First-principles data

švenekite (CaH4As2O8) by HSE06 → theoretical band gap Eg 6.10 eV
Ba2AlTaO6 (barium aluminum tantalum oxide) (#225) by r2SCAN → low-frequency dielectric constant 24.4
NaSn2N3 (Cmc21) by r2SCAN+rVV10 → hole effective mass in the heaviest direction 27.51 mₑ, energy separation to the next band at the valence band maximum 0.13 eV, minimum energy separation to the next conduction band for states near the CBM 2.59 eV, closest approach in energy of the top valence band to the next lower band around the VBM 0.05 eV
CrP2 (chromium phosphide) (#36) by PBEsol → mean linear thermal expansion coefficient at room temperature (full QHA, PBEsol) 6.9 ppm/K, PBEsol percentage of the other modes' thermal expansion cancelled at room temperature by phonons that stiffen on expansion 0.0 %
3R-ZrCl2 by Boltzmann transport at a constant relaxation time (r2SCAN's bands fitted to HSE06's, with spin-orbit coupling) → maximum n-type power factor at 600 K (τ = 10 fs) 47.0 μW/(cm K²), peak thermoelectric power factor (PF) for electrons along the most favorable axis at 600 K with a constant relaxation time of 10 fs 48.6 μW/(cm K²), power factor S²σ at optimal hole doping at 600 K for a relaxation time of 10 fs 32.0 μW/(cm K²), p-type PF_max (best axis, 600 K, τ = 10 fs) 47.8 μW/(cm K²), conductivity effective mass at an electron concentration of 10²⁰ cm⁻³ and 600 K 0.94 mₑ, Seebeck coefficient at 600 K and an electron concentration of 10²⁰ cm⁻³ in the constant relaxation time approximation -309 μV K⁻¹
AgPt2Se3 (P-3m1) by r2SCAN+rVV10 → density 10.00 g/cm3, energy above the convex hull of competing phases -13 meV per atom, cohesive energy of the solid 4.28 eV/atom
NaLiIn5 (P4/mmm) by r2SCAN → net spin moment 0.00 μ_B/atom
LaThB4C4 (#83) by r2SCAN → volume 11.3 Å³ per atom
KCu8Se8 (potassium copper selenide) (#65) by r2SCAN+rVV10 → heat of formation -0.27 eV/atom
TlBa4S5 (I4/m) by r2SCAN → heat of formation -1.95 eV/atom
ScAlO3 (scandium aluminum oxide) (#194) by GW (G₀W₀@r2SCAN) → theoretical band gap Eg 7.09 eV
Zr4NiSi (zirconium nickel silicide) (#124) by r2SCAN → heat of formation -0.52 eV/atom
YNi4B4 (P42/n) by r2SCAN → compression modulus 203 GPa
BaZnSbP (#129) by r2SCAN+rVV10, for the best-conducting or the mean polarisation → lowest plasmon energy (best-conducting or mean polarization) 12.64 eV
Li2TeO3 (#36) by r2SCAN, of the electrons alone, at long wavelengths → birefringence 0.142, refraction index 1.796
KOCN (#160) by r2SCAN → density 1.70 g/cm3, energy above the convex hull of competing phases 11 meV per atom, cohesive energy of the solid 5.10 eV/atom
2H-MoSeS (#186) by rev-vdW-DF2 → heat of formation -0.81 eV/atom
Li7B2 (lithium boride) (#187) by PBEsol → electrical resistivity at 300 K 14.2 μΩ cm
SiSe2 (I-42d) by r2SCAN+rVV10, averaged at 300 K → direction-averaged hole mass 1.08 mₑ
Mg2ZnAsP (#10) by r2SCAN → volume 19.2 Å³ per atom
KCaLu(CN2)F4 (Pnma) by HSE06 → theoretical band gap Eg 5.51 eV
D023 TiAl3 by r2SCAN → heat of formation -0.44 eV/atom; vs measured: TiAl3 (DO22, I4/mmm): formation enthalpy -146.4 kJ/mol (298 K)
PtBe2 (Fm-3m) by HSE06 → density 9.36 g/cm3
Ca3(BH4)3As (P-43m) by r2SCAN → volume 10.9 Å³ per atom